rhombohedral Mo2Li6O9 (space group No. 166) by r2SCAN -> density ρ 2.78 g/cm³, decomposition energy ΔEd (compound minus competing phases) 87 meV atom⁻¹, energy of cohesion 4.94 eV per atom
Ni2TiS3 (space group P-3m1) by r²SCAN+rVV10 -> density ρ 4.62 g/cm³, decomposition energy ΔEd (compound minus competing phases) 65 meV atom⁻¹, energy of cohesion 4.91 eV per atom, electronic DOS g(EF) 0.58 per eV per atom
triclinic IrSBr5 (space group No. 2) by an optimally tuned hybrid (PBE-based) -> tuned fraction of short-range exact exchange 41.3 %, mean-square spread of the Wannier orbital chosen for optimal tuning 1.70 Å²
hexagonal RuZrSi (space group No. 189) by r2SCAN -> density ρ 7.69 g/cm³, decomposition energy ΔEd (compound minus competing phases) 10 meV atom⁻¹, energy of cohesion 6.54 eV per atom, electronic DOS g(EF) 0.43 per eV per atom
hexagonal Cu2CoLi (space group No. 187) by r2SCAN (remark: the magnetic order is undecided) -> largest atom-resolved magnetic moment 1.90 Bohr magnetons, magnetic polarization J 0.00 T, unsigned degree of spin polarisation at EF 0.0 %, energy of the lowest non-ferromagnetic order relative to the ferromagnetic state -2 meV per magnetic atom
tetragonal Mn2CdO4 (space group No. 88) by PBE -> largest atom-resolved magnetic moment 3.11 Bohr magnetons, magnetic polarization J 0.00 T, energy of the lowest non-ferromagnetic order relative to the ferromagnetic state -40.6 meV per magnetic atom
triclinic Mn3SBr2Cl3 (space group No. 1) by r²SCAN+rVV10 -> V/N 23.1 Å³ per atom
B2S2O9 (space group C2) by r²SCAN+rVV10 -> density ρ 2.81 g/cm³, decomposition energy ΔEd (compound minus competing phases) -56 meV atom⁻¹, energy of cohesion 5.20 eV per atom